Simulation summary

La2Co3CuGe4 (space group #115), (102) surface | r²SCAN | E_surf 1.2 J/m^2
Co3Ru (space group #187), (0001) surface | r²SCAN | E_surf 2.2 J/m^2
CsRbAg2(NO3)2F2 (space group P-6m2), (0001) surface | r²SCAN | E_surf 0.2 J/m^2
Mn3NiSi (space group #198), (210) surface | r²SCAN | E_surf 1.9 J/m^2
Mn4OsIr2Ga (space group #119), (112) surface | r²SCAN | E_surf 2.0 J/m^2
LiAlO2 (space group #122), (111) surface | r2SCAN+rVV10 | E_surf 1.8 J/m^2
CuAu-ordered GaSb0.5As0.5 (space group #115), (112) surface | r2SCAN+rVV10 | E_surf 0.7 J/m^2
CuCr4VS8 (space group #216), (100) surface | r²SCAN (remark: may be polar) | E_surf 0.7 J/m^2